DFT results

Compound & Symmetry & Case & Functional & Remark & Result \\
\hline
zinc-blende InP & F-43m & N on P's site next to a vacancy of P, charge 0, spin 1/2, about C1 symmetry, nucleus: In with 1 N at 2.25 Å and 2 P at 2.64 Å, with the most spin & PBEsol on HSE06 geometries & this charge is never the stable one; the isotropic part lacks core polarization & ¹¹⁵In isotropic hyperfine constant 2932 MHz; ¹¹⁵In anisotropic HF coupling A$_{aniso}$ (A∥ = A$_{iso}$ + 2A_aniso) 61.8 MHz \\
tetragonal MgZnSe$_{2}$ & P-4m2 & Fe$_\text{Mg}$ center, atomically ordered alloy & r2SCAN+rVV10 & - & Fe–Se nearest-neighbour bond length for charge +1 2.43 Å; iron displacement from the lattice site in the +1 charge state 0.01 Å; Fe–Se nearest-neighbour bond length for charge 0 2.47 Å; iron displacement from the lattice site in the 0 charge state 0.00 Å; Fe–Se nearest-neighbour bond length for charge -1 2.45 Å; iron displacement from the lattice site in the -1 charge state 0.00 Å \\
La at the coincidence-site interface joining Mo(001) to TiN(001) & - & optimal segregation site, A = 0.79 nm² per solute, coincidence lattice of 8:9 surface meshes, azimuthal rotation 45°, TiN strained by -0.7% and -0.7% & r²SCAN & an idealized interface, with no sites tried inside the TiN & solute-to-nearest-N distance for the La solute 2.53 Å; solute-to-nearest-Mo distance for the La solute 2.87 Å; solute-to-nearest-Ti distance for the La solute 3.26 Å; La solute charge from Bader analysis 0.98 e; Hirshfeld magnetic moment of the La solute 0.00 μ_B; site volume of the La solute from Voronoi tessellation 19.5 Å^3 \\
amorphous ternary oxide containing indium and gallium in a mole ratio of 3 to 1 & - & O atom (neighbours Ga at 1.86 Å (which has 4 O), In at 2.07 Å (6 O), In at 2.09 Å (6 O); 2.92 Å from the defect) at an O vacancy (charge +2; the missing O was bonded to 4 In; nearest metals In at 2.5 Å, In at 2.6 Å, In at 2.7 Å, In at 2.8 Å and Ga at 2.9 Å), broadening width 1 eV, energies corrected to reproduce the experimental peak in ZnO & r2SCAN with half a core hole & not checked against measurements; a learned potential made the glass & peak absorption cross section at the oxygen K edge (1st peak out of 3) 0.91 Mb; O K-edge XAS peak cross-section (peak 2 of 3) 0.90 Mb; O K-edge XAS peak height (absolute cross section, 3rd of 3 peaks) 0.90 Mb \\
uncovered (111) face of rhodium & - & Mo atom (bonded to 5 Cl, and to 3 Rh of the surface) of intact adsorbed MoCl5, coverage 1.01 × 10¹⁴ cm⁻² & RPBE ΔSCF on r2SCAN+rVV10 geometries & not checked against measurements; includes a rearrangement of the slab; about the mean of a spin-split line; less sure for a transition metal in a compound & vacuum-referenced Mo 3d5/2 binding-energy shift from Mo bonded to 6 C in gas-phase molybdenum hexacarbonyl (using the adsorbate-free surface's work function) -1.14 eV \\
Si diffusion along the Σ5 (210)[001] symmetric tilt grain boundary in fcc Al & - & - & PBEsol & the same calculation in r2SCAN missed its lab check & E$_{seg}$ relative to the most stable bulk Al site (negative = bound) -0.30 eV \\
amorphous 3:2:1 indium-gallium-zinc oxide & - & Zn atom (neighbours O at 1.98, 2.01, 2.09 and 2.28 Å; H at 1.74 Å; nearest metal Ga at 3.19 Å; 1.74 Å from the defect) at an O vacancy with one H 2.8 Å away (charge 0; as H on metal; the missing O was bonded to 1 In, 1 Ga and 2 Zn; the metals nearest to the vacant site are Ga at 2.0 Å, In at 2.0 Å, Zn at 2.2 Å, Zn at 2.5 Å and In at 3.6 Å) & LAK on r2SCAN geometries & not checked against measurements; a learned potential made the glass; it may ionize in a larger cell; the isotropic part lacks core polarization; this form is never the stable one in HSE06 & a$_{iso}$(⁶⁷Zn) -20.4 MHz; principal ⁶⁷Zn hyperfine coupling constant of smallest magnitude -17.6 MHz; ⁶⁷Zn hyperfine tensor eigenvalue of second-largest magnitude -20.2 MHz; ⁶⁷Zn hyperfine principal value (largest in magnitude) -23.3 MHz \\
hexagonal Ti$_{3}$SiC$_{2}$ & P6$_{3}$/mmc & Ta diffusion via vacancies, Ta substituting for Si together with an Si vacancy as the initial state, whose lowest-energy solute-vacancy complex places Ta on an Ti site & RPBE on r2SCAN geometries & not checked against measurements; the host rearranges differently round the pair and the lone vacancy & solute–vacancy binding energy (positive = attractive) 0.08 eV \\
InGaZnO$_{4}$ quenched into the amorphous state at 270 K ps⁻¹ & - & O atom (bonded to 1 In, 2 Ga and 1 Zn; 3.34 Å from the defect) at an O vacancy with one H 2.7 Å away (charge -1; as H on metal; the missing O was bonded to 1 In, 1 Ga and 1 Zn; the metals nearest to the vacant site are In at 1.3 Å, Ga at 1.6 Å, Zn at 2.7 Å, In at 3.1 Å and Ga at 3.4 Å) & r²SCAN & not checked against measurements; a learned potential made the glass; metals trap two of the electrons, and in HSE06 such forms are almost never as stable as charge +1; without the cell's charged background, about 0.2 eV higher per unit of positive charge; with the core hole its sign may differ & initial-state O 1s core-level binding energy shift relative to the O average in the defect-free film 0.78 eV; initial-state O 1s core-level shift (CLS) from the same atom's binding energy in the pristine structure -0.11 eV \\
Sb_Si at the metastable coincidence interface of tetragonal MoSi$_{2}$(110) with O-terminated α-quartz SiO$_{2}$(0001) & - & A = 1.59 nm² per solute, coincidence lattice of 9:7 surface meshes, azimuthal rotation 19°, SiO$_{2}$ strained by 4.4% and 4% & r²SCAN & not checked against measurements; an idealized interface, with no sites tried inside the SiO2; the partner has distorted; the clean interface may be only metastable; the host has moments that may be an artifact; the solute relaxes over 1 Å off that site & min E$_{seg}$ vs. substitutional solute in bulk MoSi$_{2}$ (E$_{seg}$ < 0: segregation favored) -1.87 eV \\
amorphous ternary oxide containing gallium and zinc in a mole ratio of 1 to 5 & - & O atom (bonded to 4 Zn; 3.66 Å from the defect) at interstitial H (charge -1; as a hydroxyl; nearest metals Zn at 2.2 Å, Zn at 2.3 Å, Zn at 2.3 Å, Zn at 2.4 Å and Zn at 2.5 Å) & LAK on r2SCAN geometries & such values missed their lab check; a learned potential made the glass; it may ionize in a larger cell; metals trap two of the electrons, and in HSE06 such forms are almost never as stable as charge +1 & ¹⁷O QCC (C_Q) 2.00 MHz \\
β-Ga$_{2}$O$_{3}$ & - & V$_\text{O}$-Li$_\text{Ga}$ pair, with the Ga site 4-coordinated by O (⟨d⟩ = 1.84 Å) and the O site 3-coordinated by Ga (⟨d⟩ = 1.91 Å), net spin moment 2 μ_B at q = +2, 1 μ_B at q = +1 & DD-r2SCAN & the host also self-traps holes; such values missed their lab check & vertical emission energy for recombination of a valence band hole with the defect in charge state +1 0.11 eV; E$_{opt}$ (vertical), hole photoionization to the valence band from charge +2 2.88 eV \\
the reaction (CH3)2NNH2* → N(CH3)2* + NH2* on Ru(0001) precovered with 1.3 PhEt per nm² & - & 1.59 nm² cell, PhEt: ethylbenzene & RPBE//rev-vdW-DF2 & the clean surface's cell may differ in width & difference in gas-referenced transition-state energy between the covered and clean surfaces (covered − clean) 0.60 eV \\
AlN & - & V$_\text{Al}$-Si$_\text{Al}$ pair, charge -1, spin 1/2, about C1 symmetry, nucleus: Al with 4 N at 1.86 to 1.89 Å, 1.88 Å from the atom with the most spin & DD-PBE0 on HSE06 geometries & the isotropic part lacks core polarization & ²⁷Al isotropic hyperfine coupling constant -25.7 MHz; b(²⁷Al) = (A$_{∥}$ − A$_{iso}$)/2 1.35 MHz \\
W_Al at the Σ11 (113)[1-10] symmetric tilt boundary in L1_2-ordered Al$_{3}$Sc & - & Γ = 1/1.11 atoms/nm² & RPBE & not checked against measurements & min E$_{seg}$ vs. substitutional solute in bulk Al$_{3}$Sc (E$_{seg}$ < 0: segregation favored) -0.05 eV \\
H-capped Ge(100)-(2×1) dimer surface, one H per dimer atom, after Cl substitution of 3.1 H per square nanometre & - & removal of one surface atom as GeCl2(g), surface unit cell of 1.28 nm² & rev-vdW-DF2//r2SCAN+rVV10 & not checked against measurements; an upper bound & ΔE$_{removal}$ at the most favorable site found, with any ligands drawn from the surface 3.25 eV \\